DFT (PBEsol) predicts that Al$_4$PAs$_3$ (#25) ((001)-plane biaxial strain: -0.8%) has an electron effective mass of 0.30 m_e.

PET-OMAD-S (machine-learned potential) predicts that Ti3PtGe4 (Pm) has a lowest optical phonon at the zone centre (negative if imaginary) of 73.99 cm⁻¹.

r2SCAN meta-GGA predicts that TiVSi$_4$ (#22) has a density of states within about 0.2 eV of the Fermi level of 0.309 states/eV per atom.

DFT (PBE) predicts that a sheet of PbHfNP (in-plane ε$_{xx}$ = ε$_{yy}$ = -1.5%) has a density of states within about 0.2 eV of the Fermi level of 0.473 states/eV per atom and a mean in-plane stress, positive in tension of -0.227 N/m.